First-principles data

formula	space group	case	method	true compressive stress (at 0.8% compressive strain) [GPa]	true compressive stress (at 2% compressive strain) [GPa]	true compressive stress (at 4% compressive strain) [GPa]	true compressive stress (at 6% compressive strain) [GPa]	true compressive stress (at 8% compressive strain) [GPa]	true compressive stress (at 10% compressive strain) [GPa]
CoAl	Pm-3m	under uniaxial compression along [111], all other stress components relaxed	r²SCAN	3.22	8.50	18.6	30.5	44.3	60.5